{"compound": "corundum (aluminum(III) oxide)", "system": "Si_Al–C_Al center, charge -1, spin 1/2, about C1 symmetry, nucleus: Al with 6 O at 1.81 to 2.07 Å, 2.82 Å from the atom with the most spin", "method": "PBEsol on HSE06 geometries", "remark": "the isotropic part lacks core polarization", "²⁷Al isotropic hyperfine coupling constant [MHz]": 25.8, "b(²⁷Al) = (A∥ − A_iso)/2 [MHz]": 1.86}
{"compound": "aluminium nitride (AlN)", "system": "C_N–C_N center, charge -1, spin 1/2, about Cs symmetry, nucleus: Al with 3 N at 1.90 to 1.91 Å and 1 C at 1.91 Å, 3.63 Å from the atom with the most spin, mean of 2 alike", "method": "DFT-HSE06", "remark": "the isotropic part lacks core polarization", "²⁷Al isotropic hyperfine coupling constant [MHz]": -16.4, "b(²⁷Al) = (A∥ − A_iso)/2 [MHz]": 0.66}